First-principles data

Within RPA@r2SCAN, WRh₂Cu [I4/mmm] is found to have a formation enthalpy of -0.14 eV atom⁻¹.
Within DFT-PBEsol, Be₂CdZn₂S₅ [R3m] is found to have an atomic volume of 18.1 Å³/atom.
ordered MgSnP₁.₅As₀.₅ [C2] (+2.25% biaxial strain in the (001) plane, other dimensions held) was studied in HISS, where its softest optical mode frequency at q = 0 (negative if unstable) equals 93.98 1/cm.
Within DFT-PBEsol, Sc₄SnO₈ [C2/m] (on the lattice of Sc4GeO8) is found to have a calculated minimum direct band gap of 4.146 eV.
Within DFT-r2SCAN, Hf₅C₂Ge₂Sn [R3m] is found to have a calculated electronic band gap of 0.00 eV.
GdIr2Si2 [I4/mmm] (-2% biaxial strain in the (001) plane) was studied in PET-OMat-S (machine-learned potential), where its ω_max(Γ) of the simulation cell equals 454.1 1/cm, its E_strained − E_unstrained equals 16.43 meV per atom and its average in-plane stress (σxx + σyy)/2 (tensile > 0) equals -7.974 GPa.
FeC₂N₂SeS [Cm] was studied in vdW-DF2 (remark: not the ground state; doubtful: the cell isn't fully relaxed), where its formation enthalpy equals 0.06 eV atom⁻¹.
Within DFT-PBEsol, HgBeZn2S4 [R3m] is found to have a directional harmonic mean hole mass ⟨1/mh*⟩⁻¹ of 0.453 m_0, a G_Hill of 29.95 GPa, a VRH Young's modulus of 79.26 GPa, a C11 of 111.6 GPa and a C12 of 49.29 GPa.
Mo2IrRh [Cmmm] was studied in DFT-r2SCAN, where its calculated electronic band gap equals 0.00 eV.
B11 TiAu [P4/nmm] was studied in N12, where its formation enthalpy equals -0.39 eV atom⁻¹.
Within PET-OMat-S (machine-learned potential), NaLuTe₂ [R3̄m] is found to have a C44 of 15.50 GPa, a Poisson's ratio from the Hill-averaged bulk and shear moduli of 0.254, a polycrystalline longitudinal elastic wave velocity vl of 2.989 km/s, a polycrystalline shear wave velocity of 1.716 km/s and a θD from elastic constants of 180.3 K.
Within DFT-HSE06, Pb₆S₃Se₂Te [P3m1] is found to have an average electron effective mass of 0.30 m_0.